Calculated properties

| Formula | Symmetry | Case | Method | Remark | Result |
|---|---|---|---|---|---|
| tetragonal TiGeSe | P4/nmm, No. 129 | under uniaxial strain of +1% in the [100] direction | r2SCAN meta-GGA | - | energy relative to the unstrained cell 0.939 meV/atom; uniaxial stress, positive in tension 1.861 GPa |
| alpha-Bi2SeO5 | - | [001], [100] shear strain component = +3.6% | MACE-MPA-0+D3(BJ) (machine-learned potential) | - | energy relative to the unstrained cell 1.830 meV/atom; shear stress 1.011 GPa |
| hexagonal GaB2As3 | P6_3mc, No. 186 | (0001) in-plane biaxial strain of -0.5% | r2SCAN meta-GGA | - | energy relative to the unstrained cell 0.705 meV/atom; mean in-plane stress, positive in tension -1.310 GPa |
| Ge2N2O | Cmc21 | +1.5% uniaxial strain along [100] | r2SCAN meta-GGA | - | energy relative to the unstrained cell 1.396 meV/atom; uniaxial stress, positive in tension 2.454 GPa |
| monoclinic In2O3 | C2/m, No. 12 | (001) in-plane biaxial strain of -3% | MACE-MPA-0 (machine-learned potential) | - | energy relative to the unstrained cell 19.52 meV/atom; mean in-plane stress, positive in tension -8.601 GPa |
| tetragonal PuPd2Si2 | I4/mmm, No. 139 | (110) in-plane biaxial strain of +0.8% | PET-OMat-S (machine-learned potential) | - | energy relative to the unstrained cell 1.372 meV/atom; mean in-plane stress, positive in tension 1.636 GPa |
| tetragonal Ba2CuInO3S | P4/nmm, No. 129 | [110], [001] shear strain component = +4.5% | vdW-DF | doubtful: the cells may differ in a second way, such as a distortion that only some of them made, so their differences needn't come from the stated change | energy relative to the unstrained cell 4.913 meV/atom |
| monoclinic Pt2SnGeSe2 | P2_1, No. 4 | (001) in-plane biaxial strain of -1.5% | r2SCAN meta-GGA | - | energy relative to the unstrained cell 7.967 meV/atom; mean in-plane stress, positive in tension -4.313 GPa |
| tetragonal Y2Hg2In | P4/mbm, No. 127 | (100) in-plane biaxial strain of -4.5% | PET-MAD-S 1.6 (machine-learned potential) | - | energy relative to the unstrained cell 23.51 meV/atom; mean in-plane stress, positive in tension -3.212 GPa |
| trigonal Pb3Mg3SSe5 | P3m1, No. 156 | [0001], [1-100] shear strain component = +1.5% | r2SCAN meta-GGA | - | energy relative to the unstrained cell 0.705 meV/atom; shear stress 0.619 GPa |
| orthorhombic HgPb3Se2Te2 | Cmmm, No. 65 | (010) in-plane biaxial strain of +1.2% | r2SCAN meta-GGA | doubtful | energy relative to the unstrained cell 3.494 meV/atom |
| triclinic La4Y3AlO12 | P-1, No. 2 | (100) in-plane biaxial strain of -2.4% | r2SCAN meta-GGA | - | energy relative to the unstrained cell 12.40 meV/atom; mean in-plane stress, positive in tension -5.714 GPa |
| MgPbSSe | P-6m2 | +1.6% biaxial strain in the (0001) plane, other dimensions held | DFT (PBEsol) | - | energy relative to the unstrained cell 4.531 meV/atom; mean in-plane stress, positive in tension 1.968 GPa |
| tetragonal PtCoCu6 | P4/mmm, No. 123 | +2.4% biaxial strain parallel to (001), zero out-of-plane strain | DFT (PBEsol) | doubtful | energy relative to the unstrained cell 14.70 meV/atom |
| MgGa2SSe3 | P1 | +2% uniaxial strain along [001] | PBEsol+D3 | - | energy relative to the unstrained cell 1.609 meV/atom; uniaxial stress, positive in tension 1.098 GPa |
| monoclinic Hg3Zn3Se4Te2 | Cm, No. 8 | (100) in-plane biaxial strain of +1.6% | DFT (PBEsol) | - | energy relative to the unstrained cell 2.796 meV/atom; mean in-plane stress, positive in tension 1.047 GPa |